- rhombohedral VNaRb2F6 in R-3m: r2SCAN+U electron density of states mass 12 m_e, effective density of conduction states at 300 K 1.1e+21 per cm³, distance to the next conduction band of its spin 2.09 eV, distance to the conduction bottom of the other spin 1.24 eV, hole mass 33 m_e, hole density of states mass 17 m_e
- CsCoZrSe3 in P21/m: r2SCAN+rVV10 electron density of states mass 1.0 m_e, effective density of conduction states at 300 K 2.5e+19 per cm³, distance to the next conduction band of its spin 0.23 eV, hole mass 3.8 m_e, hole density of states mass 7.2 m_e, effective density of valence states at 300 K 4.9e+20 per cm³
- tetragonal ZnFr2F4 in I4/mmm: r2SCAN electron density of states mass 0.38 m_e, effective density of conduction states at 300 K 5.8e+18 per cm³, distance to the next conduction band 1.84 eV, hole mass 4.4 m_e, hole density of states mass 15 m_e, effective density of valence states at 300 K 1.4e+21 per cm³
- Zn2MnBr6 in Ibam: r2SCAN+U+rVV10 electron density of states mass 0.39 m_e, effective density of conduction states at 300 K 6.1e+18 per cm³, distance to the next conduction band of its spin 0.54 eV, hole mass 4.4 m_e, hole density of states mass 3.6 m_e, effective density of valence states at 300 K 1.7e+20 per cm³
- tetragonal HfSr2O4 in P42/ncm: r2SCAN electron density of states mass 0.87 m_e, effective density of conduction states at 300 K 2e+19 per cm³, distance to the next conduction band 0.00 eV, hole mass 5.5 m_e, hole density of states mass 12 m_e, effective density of valence states at 300 K 1.1e+21 per cm³
- orthorhombic ZnYCsTe3 in Cmcm: r2SCAN+rVV10 electron density of states mass 1.2 m_e, effective density of conduction states at 300 K 3.1e+19 per cm³, distance to the next conduction band 0.21 eV, hole mass 0.46 m_e, hole density of states mass 0.75 m_e, effective density of valence states at 300 K 1.6e+19 per cm³
- trigonal NpCoHgO6 in P-31c: r2SCAN+U electron density of states mass 16 m_e, effective density of conduction states at 300 K 1.6e+21 per cm³, distance to the next conduction band 0.00 eV, hole mass 1.8 m_e, hole density of states mass 3.1 m_e, effective density of valence states at 300 K 1.4e+20 per cm³
- monoclinic PuBa2K3O6 in C2/m: r2SCAN electron density of states mass 26 m_e, effective density of conduction states at 300 K 3.4e+21 per cm³, distance to the next conduction band of its spin 0.41 eV, hole mass 8.8 m_e, hole density of states mass 8.8 m_e, effective density of valence states at 300 K 6.6e+20 per cm³
- orthorhombic TiNa3F8 in Cmcm: r2SCAN electron density of states mass 31 m_e, effective density of conduction states at 300 K 4.4e+21 per cm³, distance to the next conduction band of its spin 2.69 eV, hole mass 22 m_e, hole density of states mass 20 m_e, effective density of valence states at 300 K 2.3e+21 per cm³
- triclinic C14H12Cl2OS in P1: r2SCAN+rVV10 electron density of states mass 11 m_e, effective density of conduction states at 300 K 9.1e+20 per cm³, distance to the next conduction band 0.18 eV, hole mass 15 m_e, hole density of states mass 9.3 m_e, effective density of valence states at 300 K 7.1e+20 per cm³
- monoclinic TiGa10Sr3O20 in C2/m: r2SCAN electron density of states mass 6.2 m_e, effective density of conduction states at 300 K 3.8e+20 per cm³, distance to the next conduction band 0.25 eV, hole mass 4.6 m_e, hole density of states mass 9.3 m_e, effective density of valence states at 300 K 7.1e+20 per cm³
- hexagonal BiKCs2 in P63/mmc: r2SCAN+rVV10 electron density of states mass 0.16 m_e, effective density of conduction states at 300 K 1.6e+18 per cm³, distance to the next conduction band 1.69 eV, hole mass 1.8 m_e, hole density of states mass 4.0 m_e, effective density of valence states at 300 K 2e+20 per cm³